Simulation summary

| Compound | Symmetry | Case | Functional | Remark | Result | measured |
|---|---|---|---|---|---|---|
| Cu3CS4 | I-42m | - | PBEsol | - | mean density of states in a window of roughly ±0.2 eV centred on EF 0.615 states/eV per atom | - |
| Zr3TaC2N2 | R-3m | - | WC | - | mean density of states in a window of roughly ±0.2 eV centred on EF 0.301 states/eV per atom | - |
| Sc2FeRu3C2P2 | Cm | +0.8% biaxial strain in the (100) plane | vdW-DF2 | - | mean density of states in a window of roughly ±0.2 eV centred on EF 0.413 states/eV per atom | - |
| Sc4Ag2PdAl intermetallic | R-3m | - | HSEsol+SOC | - | mean density of states in a window of roughly ±0.2 eV centred on EF 0.581 states/eV per atom | - |
| Ca2TaZrO6 | R3 | - | PBEsol | - | mean density of states in a window of roughly ±0.2 eV centred on EF 0.292 states/eV per atom; G_VRH 66.04 GPa; modulus of elasticity (Hill average) 174.5 GPa; stiffness matrix element C11 285.1 GPa; stiffness matrix element C12 138.6 GPa; stiffness matrix element C13 129.3 GPa | - |
| UPS | P4/nmm | - | WC | - | mean density of states in a window of roughly ±0.2 eV centred on EF 1.613 states/eV per atom; spin polarization near EF 69.63 %; maximum local spin moment 1.739 Bohr magnetons | ordered moment = 1.6 μB (ZrSiS type, for U) |
| Zr2Ti4GeAs2 | Amm2 | - | PBEsol | - | mean density of states in a window of roughly ±0.2 eV centred on EF 0.576 states/eV per atom | - |
| ZrTiSe3Te | Cm | - | r2SCAN+rVV10 | - | mean density of states in a window of roughly ±0.2 eV centred on EF 0.175 states/eV per atom | - |
| TaNbPd3 | P4mm | - | PBEsol | - | mean density of states in a window of roughly ±0.2 eV centred on EF 0.692 states/eV per atom | - |
| PtCu6In intermetallic | P-6m2 | - | WC | - | mean density of states in a window of roughly ±0.2 eV centred on EF 0.334 states/eV per atom | - |
| MoPt intermetallic | Pmma | +1.5% biaxial strain in the (001) plane | r2SCAN+rVV10 | - | mean density of states in a window of roughly ±0.2 eV centred on EF 0.716 states/eV per atom; Fermi-surface average of vF 3.740 10⁵ m/s | - |
| Mn2Co5Pt | P4mm | +2% biaxial strain in the (110) plane | r²SCAN | - | mean density of states in a window of roughly ±0.2 eV centred on EF 0.655 states/eV per atom; spin polarization near EF -55.54 %; maximum local spin moment 3.684 Bohr magnetons | - |
| WRh2Al intermetallic | P4/mmm | - | LDA | - | mean density of states in a window of roughly ±0.2 eV centred on EF 0.301 states/eV per atom; Fermi-surface average of vF 6.151 10⁵ m/s; G_VRH 153.4 GPa; modulus of elasticity (Hill average) 388.5 GPa; stiffness matrix element C11 526.6 GPa; stiffness matrix element C12 119.0 GPa | - |
| SrNiCoSn2 intermetallic | P4/nmm | on the lattice of SrNiIrSn2 | r²SCAN | - | mean density of states in a window of roughly ±0.2 eV centred on EF 0.891 states/eV per atom | - |
| LaYSbBi | R3m | +2% uniaxial strain along [11-20] | PBEsol | - | mean density of states in a window of roughly ±0.2 eV centred on EF 0.165 states/eV per atom; Fermi-surface average of vF 5.990 10⁵ m/s; strain energy Es 2.342 meV atom⁻¹; axial stress under uniaxial loading (tensile positive) 1.193 GPa | - |
| FePt2Zn intermetallic | P4/mmm | +2.4% biaxial strain in the (001) plane | PBEsol | - | mean density of states in a window of roughly ±0.2 eV centred on EF 0.467 states/eV per atom; Fermi-surface average of vF 5.342 10⁵ m/s; spin polarization near EF -46.91 %; maximum local spin moment 3.003 Bohr magnetons; element-resolved orbital moment for the most magnetic element 0.058 Bohr magnetons; strain energy Es 12.29 meV atom⁻¹ | - |
| MnFeGe2 | P4/mmm | - | WC | - | mean density of states in a window of roughly ±0.2 eV centred on EF 0.834 states/eV per atom; Fermi-surface average of vF 2.899 10⁵ m/s; spin polarization near EF -35.46 %; maximum local spin moment 0.659 Bohr magnetons | - |
| Sr2CdPd4Sb3 (strontium cadmium palladium antimonide) | P-4m2 | - | MVS | doubtful | mean density of states in a window of roughly ±0.2 eV centred on EF 0.383 states/eV per atom | - |
| Fe2Co5Ni intermetallic | I4/mmm | - | r²SCAN | - | mean density of states in a window of roughly ±0.2 eV centred on EF 0.571 states/eV per atom; spin polarization near EF -58.38 %; G_VRH 83.41 GPa; modulus of elasticity (Hill average) 220.2 GPa; stiffness matrix element C11 356.1 GPa; stiffness matrix element C12 89.49 GPa | - |
| CaRuCuSi2 (calcium ruthenium copper silicide) | I-4m2 | -1% biaxial strain in the (001) plane | OFR2 | - | mean density of states in a window of roughly ±0.2 eV centred on EF 0.541 states/eV per atom; avg. in-plane stress (+ = tension) -1.583 GPa | - |
| Mn3FeB3C | Pm | +2.4% biaxial strain in the (001) plane | r²SCAN | - | mean density of states in a window of roughly ±0.2 eV centred on EF 0.426 states/eV per atom; spin polarization near EF -3.12 %; maximum local spin moment 2.523 Bohr magnetons | - |
| TiW2Al5 intermetallic | P4/mmm | - | TPSS | - | mean density of states in a window of roughly ±0.2 eV centred on EF 0.599 states/eV per atom | - |
| Mg4La2PtAg intermetallic | Amm2 | - | PBEsol | - | mean density of states in a window of roughly ±0.2 eV centred on EF 0.574 states/eV per atom; G_VRH 27.07 GPa; modulus of elasticity (Hill average) 70.15 GPa; VRH Poisson's ratio 0.296; polycrystalline P-wave velocity 3.956 km s⁻¹; transverse elastic wave velocity in the polycrystal 2.130 km s⁻¹ | - |
| B2 PdAl | Pm-3m | -1% uniaxial strain along [111] | HISS | - | mean density of states in a window of roughly ±0.2 eV centred on EF 0.243 states/eV per atom; Fermi-surface average of vF 13.43 10⁵ m/s; strain energy Es 0.711 meV atom⁻¹; axial stress under uniaxial loading (tensile positive) -1.675 GPa | - |